DFT results

Within PBE0-D3(BJ)//ωB97X-D3(BJ), the gas-phase ion-pair formation e⁻ + CoCp(CO)(OH2) → Co(CO)(OH2)⁺ + Cp⁻ + e⁻ (remark: not checked against measurements; a ground state's spin is unsure) is found to have a thermochemical threshold energy at 0 K of 7.29 eV.

An In atom (bonded to 5 O; to 6 O without the defect; 3.83 Å from the defect) at interstitial H (charge +1; as a hydroxyl; nearest metals Ga at 2.2 Å, In at 2.6 Å, In at 3.0 Å, Ga at 3.1 Å and In at 3.2 Å) in a-InGaO (In:Ga = 3:1) was studied in HSE06 on r²SCAN geometries (remark: such values missed their lab check, which had only other elements; a learned potential made the glass), where its quadrupole coupling C_Q of ¹¹⁵In equals 221 MHz.

the reaction Ru(C2H5)Cp(CO)2* → Ru(C2H5)Cp(CO)* + CO* on Ru(10-15) precovered with 8.9 NH per nm² (A = 1.69 nm²) was studied in optB88-vdW//rev-vdW-DF2 (remark: the same calculation in rev-vdW-DF2 missed its lab check on clean surfaces' barriers; it binds differently on the clean surface), where its energy of the transition state less that on the clean surface, both relative to the gas equals 1.95 eV.

Within r²SCAN+rVV10, the etch step (*Si)2(*SiF)SiF + F2(g) → (*Si)(*SiF)SiF2 + *SiF (F2 breaking the Si-Si back bond; doped with P; P in place of a subsurface Si, two bonds from the site) on Si(100)-(2×1):F with one F per dimer atom (in-plane cell area of 1.18 nm²) (remark: a state is metallic, and so sensitive to the k-mesh; for very heavy doping, and the dopant's effect is uncertain by about 0.1 eV) is found to have a zero-point correction to the reaction energy (from the separated reactants to the product) of 0.07 eV.

Within rev-vdW-DF2, P (Cmce, no. 64) (black phosphorus structure, a < c < b, shear on (010) along [101], other stresses relaxed) (remark: not checked against measurements) is found to have an engineering shear strain at the peak stress of 13.2 %.

A Zn atom (bonded to 4 O; 1.92 Å from the defect) at an O vacancy (charge 0; the missing O was bonded to 2 In and 2 Zn; nearest metals In at 1.7 Å, Zn at 1.9 Å, Zn at 2.1 Å, In at 2.9 Å and Zn at 3.2 Å) in a-InZnO (In:Zn = 1:5) was studied in LAK on r²SCAN geometries (remark: such values missed their lab check; a learned potential made the glass; it may ionize in a larger cell), where its quadrupole coupling C_Q of ⁶⁷Zn equals 22.0 MHz.

Within ωB97X-D3(BJ), the transition state of the gas-phase protolysis Pt(CH3)3Cp + HBr → Pt(CH3)3Br + CpH (on the S = 0 spin surface) is found to have a Pt-C distance (breaking bond) of 2.33 Å, a Pt-C Mayer bond order (breaking bond) of 0.96, a H-Br distance (breaking bond) of 1.45 Å, a H-Br Mayer bond order (breaking bond) of 0.85, a Pt-Br distance (forming bond) of 3.16 Å and a Pt-Br Mayer bond order (forming bond) of 0.19.

a shorted capacitor of polar (Pca21) Hf0.5Zr0.5O2 (001) between Mo(110) electrodes (8 cation planes thick, ordered alloy, bcc Mo strained to fit the film, abrupt single-domain model, polarization counted from cubic fluorite, with Ta in place of all the outermost cations and 1/2 O added for each outermost cation at its top interface, polarized toward the top interface) was studied in RPBE on r²SCAN+rVV10 geometries (remark: not checked against measurements), where its shift of the top interface's electron barrier from the stoichiometric interface's equals -0.15 eV.